Simulation summary

amorphous oxide of Ga and Zn in the atomic ratio 1:5, 60 Zn atoms, melt-quench model no. 3, without defects / r²SCAN (remark: such values missed their lab check; a learned potential made the glass) / mean absolute ⁶⁷Zn quadrupolar coupling constant C_Q over all sites 21.8 MHz / mean zinc-67 quadrupolar coupling magnitude C_Q for the 47 atoms with 4 oxygen nearest neighbours 21.9 MHz / mean zinc-67 quadrupolar coupling magnitude C_Q for the 11 atoms with 5 oxygen nearest neighbours 16.3 MHz
amorphous oxide of Ga and Zn in the atomic ratio 5:1, 12 Zn atoms, melt-quench model no. 3, without defects / r²SCAN (remark: such values missed their lab check; a learned potential made the glass) / mean absolute ⁶⁷Zn quadrupolar coupling constant C_Q over all sites 19.6 MHz / mean zinc-67 quadrupolar coupling magnitude C_Q for the 7 atoms with 4 oxygen nearest neighbours 19.4 MHz / mean zinc-67 quadrupolar coupling magnitude C_Q for the 4 atoms with 5 oxygen nearest neighbours 19.4 MHz
amorphous Ga-Zn oxide (Ga:Zn = 1:1), 36 Zn atoms, defect-free, quenched sample 3 / HSE06 on r2SCAN geometries (remark: such values missed their lab check; a learned potential made the glass) / mean absolute ⁶⁷Zn quadrupolar coupling constant C_Q over all sites 23.8 MHz / mean zinc-67 quadrupolar coupling magnitude C_Q for the 31 atoms with 4 oxygen nearest neighbours 23.1 MHz / mean zinc-67 quadrupolar coupling magnitude C_Q for the 3 atoms with 5 oxygen nearest neighbours 12.7 MHz
amorphous phase of In-Ga-Zn-O with 2:1:3 cation stoichiometry, 36 Zn atoms, melt-quench model no. 3, without defects / r²SCAN (remark: such values missed their lab check; a learned potential made the glass) / mean absolute ⁶⁷Zn quadrupolar coupling constant C_Q over all sites 22.7 MHz / mean zinc-67 quadrupolar coupling magnitude C_Q for the 31 atoms with 4 oxygen nearest neighbours 21.4 MHz